Relaxed structures from a DFT study of the aqueous oxidation of the Si-Si bond of SiH(OSiH3)(SiH3)-SiH3 (a cluster model of silicon's native oxide) by H2SO5; 3 further explicit waters, its parts already together

They can include metastable forms and fragments. Learned potentials proposed many of the starting structures.

The reactants' complex (18 H, 9 O, 1 S and 4 Si atoms, singlet), relaxed in B3LYP-D4 in a continuum of water:
32
pbc="F F F"
Si -0.068 2.688 -0.859
O -0.861 1.223 -0.813
Si -1.611 0.314 -2.021
Si -3.494 -0.805 -1.159
Si -0.061 -1.095 -3.104
O -0.877 0.17 1.707
O -1.397 -1.128 1.37
S -0.143 -2.182 1.066
O 0.636 -2.242 2.294
O -0.898 -3.373 0.757
O 0.58 -1.598 -0.054
O 2.514 1.474 2.121
O 2.666 0.145 0.004
O 1.657 -0.178 3.792
H 0.3 3.011 0.537
H -0.97 3.722 -1.416
H 1.145 2.571 -1.702
H -2.095 1.311 -3.02
H -3.196 -2.205 -0.778
H -4.518 -0.827 -2.24
H -4.052 -0.074 0.007
H 1.329 -0.663 -2.812
H -0.236 -2.52 -2.734
H -0.281 -0.979 -4.573
H 1.898 -0.474 -0.044
H 1.286 -0.931 3.273
H 2.559 0.966 1.199
H -0.871 0.612 0.818
H 1.861 2.192 2.042
H 2.664 0.642 -0.829
H 2.158 0.791 2.845
H 2.375 -0.554 4.326

The products' complex (18 H, 9 O, 1 S and 4 Si atoms, singlet), relaxed in B3LYP-D4 in a continuum of water:
32
pbc="F F F"
Si -2.934 0.578 0.704
O -1.487 1.171 0.102
Si -0.821 1.448 -1.395
Si 0.279 3.523 -1.372
Si 1.853 -0.029 -2.003
O 0.229 0.209 -1.707
O -0.4 -0.66 2.607
S 0.748 0.264 2.595
O 0.142 1.692 2.212
O 1.337 0.485 3.898
O 1.706 -0.08 1.546
O -0.381 -2.796 1.08
O -1.163 -2.232 -1.279
O 2.181 -2.803 1.06
H -3.098 1.145 2.058
H -2.896 -0.897 0.748
H -4.024 1.031 -0.191
H -1.919 1.352 -2.384
H 1.195 3.611 -0.207
H 1.057 3.683 -2.627
H -0.742 4.598 -1.283
H 2.076 0.003 -3.467
H 2.22 -1.352 -1.463
H 2.626 1.055 -1.355
H -0.909 -2.911 -1.924
H -0.446 1.597 1.417
H 0.636 -2.935 1.016
H -0.479 -1.963 1.643
H -0.669 -1.426 -1.538
H -0.714 -2.58 0.126
H 2.58 -2.952 0.187
H 2.218 -1.83 1.197

An intermediate (18 H, 9 O, 1 S and 4 Si atoms, singlet), relaxed in B3LYP-D4 in a continuum of water:
32
pbc="F F F"
Si -0.449 -4.139 -0.398
O -0.593 -2.449 -0.105
Si 0.868 -1.361 0.06
Si 1.737 -0.517 -1.947
Si 1.8 -0.885 2.173
O -0.354 0.009 0.372
O -1.208 0.311 -0.791
S -2.789 0.081 -0.401
O -2.864 -1.323 0.029
O -3.109 1.003 0.673
O -3.414 0.358 -1.671
O -2.025 3.556 0.706
O 0.265 2.478 0.977
O 2.014 3.405 -0.667
H 0.315 -4.332 -1.642
H -1.856 -4.566 -0.544
H 0.195 -4.767 0.768
H 1.653 -2.689 -0.017
H 1.467 0.922 -2.201
H 3.211 -0.724 -1.937
H 1.188 -1.293 -3.095
H 3.271 -1.057 2.025
H 1.538 0.449 2.771
H 1.317 -1.923 3.127
H 1.929 3.013 -1.552
H -1.537 -2.045 -0.03
H -2.567 2.736 0.701
H -2.319 4.057 1.484
H 0.087 1.506 0.763
H 0.937 2.846 0.297
H -0.634 2.978 0.877
H 1.925 4.362 -0.805
